At the r2SCAN+rVV10 level, orthorhombic AlY4Se2 (Cmcm) shows a lightness (L*) of 71, an a* of 1, a CIELAB yellow-blue coordinate b* of 2 and a CIE 1976 a,b chroma of 2.
According to r2SCAN, orthorhombic AuY2B2 (Cmmm) has a lightness (L*) of 69, an a* of 5, a CIELAB yellow-blue coordinate b* of 3 and a CIE 1976 a,b chroma of 6.
At the r2SCAN level, tetragonal Rh5Mg2ScP2 (P4/mbm) shows a lightness (L*) of 73, an a* of 5, a CIELAB yellow-blue coordinate b* of 3 and a CIE 1976 a,b chroma of 6.
According to r2SCAN, monoclinic Ga2Sr3Ge4 (C2/m) has a lightness (L*) of 76, an a* of -1, a CIELAB yellow-blue coordinate b* of -2 and a CIE 1976 a,b chroma of 3.
At the r2SCAN level, tetragonal Cu3MgLa2Ge4 (P-4m2) shows a lightness (L*) of 77, an a* of 0.00, a CIELAB yellow-blue coordinate b* of 0.00 and a CIE 1976 a,b chroma of 1.
According to r2SCAN, orthorhombic Sn2Ir2Sc (Pmmn) has a lightness (L*) of 74, an a* of 1, a CIELAB yellow-blue coordinate b* of 3 and a CIE 1976 a,b chroma of 3.
At the r2SCAN level, tetragonal Rh2MgSc2 (P4/mbm) shows a lightness (L*) of 76, an a* of -2, a CIELAB yellow-blue coordinate b* of 2 and a CIE 1976 a,b chroma of 2.
According to r2SCAN, monoclinic RhMg2GeSi (C2/m) has a lightness (L*) of 73, an a* of 5, a CIELAB yellow-blue coordinate b* of -3 and a CIE 1976 a,b chroma of 6.